| Crystal | Space group | Case | Theory | Remark | Result |
|---|---|---|---|---|---|
| Mg2Cd3ZnTe6 | P-4m2, #115 | - | DFT (PBEsol) | - | lowest optical phonon at the zone centre (negative if imaginary) 25.64 cm⁻¹ |
| BiAlF6 | R-3, #148 | pressure: 8 GPa | r²SCAN+D4 | - | calculated smallest direct gap 6.021 eV |
| IrLiIn2 | Fm-3m, #225 | - | PBEsol+SOC | - | density of states within about 0.2 eV of the Fermi level 0.380 states/eV per atom; mean Fermi velocity 8.203 10⁵ m/s |
| LaGaTe2 | Pmc21, #26 | - | DFT (PBEsol) | - | formation energy -1.12 eV per atom |
| ordered Ga0.25Al0.75Sb | Pmm2, #25 | - | r²SCAN+SOC | - | formation energy -0.26 eV per atom |
| Cs2InScS4 | P-3m1, #164 | - | DFT-LDA | without LO-TO splitting | highest zone-center phonon frequency 340 cm⁻¹ |
| Rb2OsO2F4 | C2/m | - | HSE06 hybrid DFT | - | calculated band gap 3.19 eV |
| Ti4Ga3 | P6/mmm, #191 | - | r2SCAN meta-GGA | - | formation energy -0.50 eV per atom |
| Mg3Zn3S2Te4 | P1 | - | HISS | - | bulk modulus 51 GPa |
| LaAg2Zn | R-3m, #166 | - | DFT (PBEsol) | - | resistivity times mean free path, ρλ (mean over directions) 11.52 10⁻¹⁶ Ω m²; resistivity times mean free path, ρλ (in the basal plane) 9.172 10⁻¹⁶ Ω m²; resistivity times mean free path, ρλ (along c) 23.54 10⁻¹⁶ Ω m²; Poisson's ratio (Hill average) 0.340; longitudinal speed of sound in a polycrystal 3.609 km/s; transverse speed of sound in a polycrystal 1.778 km/s |
| Ca2Si | Fm-3m | - | r2SCAN meta-GGA | without LO-TO splitting | highest zone-center phonon frequency 227 cm⁻¹ |
| BaCa2Al | P4/mmm, #123 | in the unit cell of BaCa2Mg | DFT (PBEsol) | - | resistivity from phonons at 300 K (in the basal plane) 61.41 μΩ cm; resistivity from phonons at 300 K (along c) 72.37 μΩ cm; electron-phonon coupling constant λ 0.613; electrons' mean free path at 300 K 3.113 nm |
| ScMo5 | C2/m, #12 | -0.75% (001) biaxial strain | DFT (PBEsol) | - | density of states within about 0.2 eV of the Fermi level 0.683 states/eV per atom; energy relative to the unstrained cell 2.357 meV/atom; mean in-plane stress, positive in tension -3.116 GPa |
| InTe | Fm-3m | +1.5% shear strain between [001] and [110] | SevenNet-l3i5 (machine-learned potential) | - | lowest optical phonon at the zone centre (negative if imaginary) 86.59 cm⁻¹ |
| Al2Sn2SeS3 | Fmm2 | - | DFT (PBEsol) | - | formation energy -0.70 eV per atom |
| Mg6Ir2Au | P-3m1, #164 | - | r2SCAN meta-GGA | - | volume 16.9 Å³ per atom |
| ordered W0.5Mo0.5S1.75Se0.25 | P3m1, #156 | - | r²SCAN+D3(BJ) | without LO-TO splitting | highest zone-center phonon frequency 472 cm⁻¹ |
| K2TaBiO6 | Fm-3m, #225 | - | rev-vdW-DF2 | - | volume 13.8 Å³ per atom |
| ordered Si0.5Ge0.5O2 | P1, #1 | +1% (100) biaxial strain | DFT (PBEsol) | - | lowest optical phonon at the zone centre (negative if imaginary) 59.96 cm⁻¹; mean electronic relative permittivity 2.768; long-wavelength refractive index (mean over directions) 1.664 |
| RbAgZnSe2 | Cmme, #67 | - | HSE06 hybrid DFT | - | lattice constant a 6.142 Å; lattice constant b 14.11 Å; lattice constant c 6.678 Å; density 4.782 g/cm³; mean distance to the nearest neighbour 2.711 Å; mean distance from Ag to its 2 nearest neighbours 2.490 Å |
| ordered Zr0.25Ti0.75AuAl | C2/m, #12 | - | EAM (force field) | doubtful: it relaxed to a cell whose proportions differ from the given one's by over 8% | elastic Debye temperature 184.5 K |
| Pb3SnSeTe3 | P4/mmm, #123 | - | r2SCAN meta-GGA | - | lowest optical phonon at the zone centre (negative if imaginary) -51.54 cm⁻¹ |
| AgInAt4 | I-4 | - | DFT (PBEsol) | - | calculated smallest direct gap 1.021 eV |
| NbMoS2Se2 | P-6m2, #187 | - | r²SCAN+rVV10 | - | density 5.662 g/cm³; mean distance to the nearest neighbour 2.501 Å; lattice constant a 3.324 Å; lattice constant c 12.60 Å; mean distance from the Nb site to its 6 nearest neighbours 2.472 Å |